Formula, Space group, System, Functional, Remark, Result
gas-phase dissociative electron attachment e⁻ + aniline → C6H6N⁻ (SMILES [NH]c1ccccc1) + H, -, -, CCSD(T)//ωB97X-D3(BJ), not checked against measurements, "E_th (thermochemical, 0 K) 2.26 eV"
step in which adsorbed MoO₂(CH₃)Br and adsorbed H react to give adsorbed MoO₂Br and adsorbed CH₄ on Mo(110), -, -, rev-vdW-DF2, this method puts whole depositions too far uphill, reaction energy with each species adsorbed separately 0.53 eV
substitutional Sb on one Al site 2.8 Å below the Al-terminated RuAl(100) surface, -, -, BEEF-vdW on rescaled rev-vdW-DF2 geometries, the same calculation in rev-vdW-DF2 missed its lab check on pure metals, "Sb-on-Al defect formation energy E_f (chemical potentials: gas-phase SbH₃ − 3/2 H₂ for Sb, elemental solid for Al) -0.04 eV; segregation energy relative to the equivalent site 5.8 Å below the surface (negative if this site is favored) 0.23 eV"
diamond cubic Si, Fd-3m, "N on Si's site, charge -1, N relaxed off the site, no free-carrier scattering, 1e20 defects/cm³", r2SCAN + T-matrix and Boltzmann transport, this method missed its lab check on dopants that give free carriers, lattice thermal conductivity at 300 K with defect scattering from the mass difference only 149 W m-1 K-1; lattice thermal conductivity at 300 K with defect scattering from force-constant changes only 68.6 W m-1 K-1
β-ZrF₄(100) with one added ZrF₄ unit, -, "reaction Zr* + 4 F* + SiCl4(g) → ZrF3Cl(g) + SiFCl3(g) at the added Zr atom (originally bonded to 6 F), A = 1.54 nm² per surface cell", ωB97M-V//r2SCAN+rVV10, r2SCAN+rVV10 missed its lab check on which materials etch, total reaction energy per atom removed 1.74 eV
NiCl2(10-14) with one added NiCl2 unit, -, "reaction Ni* + 2 Cl* + PEt3(g) → NiCl2(PEt3)(g) at the added Ni atom (originally bonded to 4 Cl), 1.44 nm² cell", RPBE//r2SCAN+rVV10, not checked against measurements; a structure isn't fully relaxed; another spin state is close in energy; its electronic state is in doubt, total reaction energy per atom removed -1.18 eV
Ru, -, "diffusion of ruthenium-site vanadium via ruthenium vacancies, path: the lowest for long-range travel", RPBE, a rival form or path lies close; the same calculation in PBEsol missed its lab check, "ΔV_m (> 0 if the migration barrier rises under compression) 2.2 Å3; dE_m/dε for in-plane biaxial strain, (001) plane (ε > 0 in tension) -63 meV/%; min. dE_m/dε over orientations (uniaxial stress ∥ [100], tensile ε > 0) -55 meV/%; max. dE_m/dε over orientations (uniaxial stress ∥ [100], tensile ε > 0) 19 meV/%"
the gas-phase dissociation Htriaz⁺ (rearranged) → CH3CHNNNHCH(CH3)2⁺ + CH3, -, "parent molecule: 1,3-diisopropyltriazene", ωB97M-V//ωB97X-D3(BJ), not checked against measurements; the ion is at best metastable, energy change on dissociation at 0 K 1.75 eV
amorphous Si3N4 with 4.3 NH2 and 4.3 NH per nm², -, "reaction [C4H11N]* + MoCl5 → [C4H11N]·MoCl5 at a full inhibitor layer of butylamine (bound by BuNH2 → C4H11N*; 1.7 per nm²), 1.16 nm² cell, gas at 10 Pa", transition-state theory on HSE06-D3(BJ)//r2SCAN+rVV10, not checked against measurements; an unconfirmed saddle; its edge-sharing tetrahedra may be unusually reactive; its electronic state is in doubt; one patch of a glass that a learned potential made; the slab has a lower form; with estimated vibrations, base-10 logarithm of the unimolecular rate constant from the adsorbed state in s⁻¹ at 400 °C -1.2
gaseous GeH2F2, -, name: difluorogermane, binary-encounter-Bethe (BEB) theory on Hartree-Fock orbitals with an ωB97M-V threshold, not checked against measurements, electron-impact TICS at 15 eV 0.173 Å²; electron-impact TICS at 20 eV 0.902 Å²; electron-impact TICS at 30 eV 2.65 Å²; electron-impact TICS at 50 eV 4.37 Å²; electron-impact TICS at 70 eV 5.00 Å²; electron-impact TICS at 100 eV 5.19 Å²
gas-phase silylation reaction Pt(CH₂CHCH₂)₂ + Si₂H₆ → Pt(CH₂CHCH₂)(SiH₃) + SiH₃CH₂CHCH₂, -, -, ωB97X-D3(BJ), -, d(Pt–Si) of the new bond in the first product 2.33 Å; Mayer bond order of the new Pt-Si bond in the first product 1.01; charge on Pt in the first product from Hirshfeld population analysis 0.17 e; distance between the newly bonded Si and C atoms in the second product 1.88 Å; Mayer bond order of the second product's new silicon–carbon bond 1.03; partial atomic charge of silicon in the second product (Hirshfeld method) 0.31 e
gas-phase dissociative ionization e⁻ + Mo(EtCp)(CO)(NO) → Mo(EtCp)(NO)⁺ + CO + 2 e⁻, -, -, PBE0-D3(BJ)//ωB97X-D3(BJ), not checked against measurements; the double hybrid and the other functionals disagree, "E_th (thermochemical, 0 K) 8.35 eV"
tetragonal LaC₂, I4/mmm, cell and coordinates from the r²SCAN meta-GGA, HSE06 + Boltzmann transport with a constant mean free path, the same calculation in r2SCAN missed its lab check, apparent carrier concentration from the magnitude of the mean Hall coefficient at 295 K 2.24 ×10²² cm⁻³; Hall mobility μ_H at 295 K per nanometer of mean free path 2.22 cm²/Vs
4H-SiC, P63mc, "P on Si's site next to a vacancy of Si, 4H polytype, charge 0, spin 3/2, on the hexagonal site of Si and the quasi-cubic site of Si, about Cs symmetry, nucleus: Si with 4 C at 1.84 to 1.91 Å, 1.84 Å from the atom with the most spin, mean of 2 alike", r2SCAN on HSE06 geometries, the isotropic part lacks core polarization, A_iso(²⁹Si) 10.1 MHz; ²⁹Si anisotropic HFCC A_aniso (A∥ = A_iso + 2A_aniso) -0.20 MHz
parallel bilayer of BN midway between Ab Bc and Ab Ca stacking, -, "out-of-plane pressure of 4 GPa, stacking labeled bottom to top, anions in uppercase", rev-vdW-DF2, not checked against measurements; sensitive to the choice of valence shells, energy (enthalpy) relative to Ab Bc stacking 8.98 meV per unit cell; interlayer spacing d (between the facing atomic planes) 3.064 Å
gas-phase dissociative electron attachment e⁻ + Ir(EtCp)(cod) → Ir(cod) + EtCp⁻, -, "cod: 1,5-cyclooctadiene", r2SCAN-D4//ωB97X-D3(BJ), not checked against measurements, "E_th (thermochemical, 0 K) 3.21 eV"
"H/Ge(001)-(2×1), H-covered everywhere but the reaction site", -, "reaction SiH2CH3* → SiH* + CH4(g) (elimination from an adsorbed fragment; the group's CH3 leaves with one of its own H atoms) at the two atoms of one dimer (Ge-SiH2CH3 and Ge-H), lateral cell area of 2.56 nm²", transition-state theory on ωB97M-V//r2SCAN+rVV10 with a CCSD(T) cluster correction, not checked against measurements, "log k (base 10, s⁻¹) relative to the beginning of the reaction pathway, T = 300 °C -12.2; log k (base 10, s⁻¹) relative to the beginning of the reaction pathway, T = 400 °C -8.4; log k (base 10, s⁻¹) relative to the beginning of the reaction pathway, T = 500 °C -5.6"
hydroxylated α-Al₂O₃(0001) with a bridging OH density of 15.3 nm⁻², -, "band of the O-H stretch of OH bonded to two Al (the lower in wavenumber of 2 such; one mode per cell) at the reacting site before the step O-H* + SiMe2(NMe2)2 → O-SiMe2(NMe2)* + HNMe2, A_cell = 1.4 nm²", DFT (PBEsol), "not checked against measurements; rough, from few k-points", IR band intensity per simulation cell (sum over both field directions parallel to the surface) 27 km/mol
the reaction CH3OH* → CH3O* + H* on Rh(111) precovered with 6.0 CO per nm², -, 1.01 nm² cell, RPBE//rev-vdW-DF2, any barrier to entering the layer is left out, energy of the activated complex relative to the reactant in the gas phase 0.94 eV
substitutional As atom in the top layer of Ir(100), -, As displaced from the lattice site after relaxation, RPBE on rescaled rev-vdW-DF2 geometries, "the same calculation in rev-vdW-DF2 missed its lab check on pure metals; the real surface reconstructs, unlike this one", "As-on-Ir defect formation energy E_f (chemical potentials: gas-phase AsH₃ − 3/2 H₂ for As, elemental solid for Ir) -1.96 eV; segregation energy relative to the equivalent site 3.8 Å below the surface (negative if this site is favored) -3.14 eV"
monoclinic HfO₂, P2₁/c, "zirconium–vacancy defect pair (Zr_{Hf}–Vac_{O}), O site with Hf coordination number 3 and average bond distance 2.08 Å, supercell moment 0 μB for charge +2, 1 μB for charge +1", HSE06 hybrid DFT, "such barriers missed their lab check, and real ones can be far lower", "ΔE_b for electron capture, q = +2 (classical, from potential energy curves along the configuration coordinate) 0.22 eV; ΔE_b for e⁻ capture (Marcus), initial charge state +2 0.17 eV"
the aqueous cleavage of the Si-O bond of Si(NH2)2(OH)-OSiH3 (a cluster model of silicon oxynitride) by H3PO4, -, "3 further explicit waters, etchant at 1 mol/L, associative path", LC-ωPBE-D3(BJ)/SMD//B3LYP-D4, this method missed its lab check, "G_rel of the reactant complex (RC) at 25 °C, with the infinitely separated reactants set to zero -15.3 kJ/mol; ΔG_TS1 vs. isolated reactants (Si–O bond making plus 3 H transfers, T = 25 °C) 2.0 kJ/mol; Gibbs energy change from the separated reactants to the first intermediate (adduct) at 25 °C -35.9 kJ/mol; relative Gibbs energy of TS2 (2 H transfers, 25 °C, separated reactants = 0) -23.4 kJ/mol; G_rel of intermediate 2 (adduct, 25 °C, reference: reactants at infinite separation) -64.6 kJ/mol; ΔG(isolated reactants → TS3) at 25 °C with the Si-O bond forming in TS3 -34.7 kJ/mol"
Zr–N bond cleavage in Zr(OH)₃-NHZr(OH)₃ (a cluster model of the oxidized zirconium nitride surface) by F⁻ in aqueous solution, -, "3 additional explicit waters, etchant concentration 1 mol/L, via initial coordination of the entering group to the metal", r2SCAN-D4/SMD//B3LYP-D4, "this method missed its lab check; the metal has fewer neighbors than in many solids, so may react far more easily than its film; the metal may hold too few waters; ωB97M-V's barriers on metals are below measured ones; forms with a further bridge, which can be much lower, were left out", "free energy of activation ΔG_act (25 °C, max. rise from reactants or any prior minimum) 50.6 kJ/mol; log₁₀(k_TST/s⁻¹) per bond (25 °C, [etchant] = 1 M) 3.9"
gaseous bis(cyclopentadienyl)ruthenium (RuCp2), -, "Ru atom (bonded to 10 C), isolated molecule", r2SCAN on r2SCAN+rVV10 geometries, -, "Bader effective charge of ruthenium in the ground state 0.59 e; Bader charge on Ru in the core-hole state, including the charge of the hole 0.38 e"